free pair of neutral phosphorus and cadmium atoms, lowest electronic state found, spin-unrestricted by scalar-relativistic r²SCAN → expectation value of S² at a separation of 0.25 Å 0.75, expectation value of S² at a separation of 0.3 Å 3.77, expectation value of S² at a separation of 0.35 Å 0.75, expectation value of S² at a separation of 0.4 Å 0.76, expectation value of S² at a separation of 0.45 Å 0.75, expectation value of S² at a separation of 0.5 Å 0.75
(001)-oriented monoclinic HfO2 after surface hydroxylation (7.6 × 10¹⁴ OH/cm² in bridging sites), O atom (in ClMoO2; bonded to Mo, and to Hf of the surface) of the adsorbed product of the step O-H* + MoO2Cl2 → O-MoO2Cl* + HCl, coverage 0.95 per nm² by r²SCAN+rVV10 (remark: the product may have lower forms) → d(O–Mo) 1.75 Å, O(adsorbate)-Hf(surface) bond distance 2.28 Å, perpendicular height above the outermost heavy atom of the adsorbate-free substrate 0.9 Å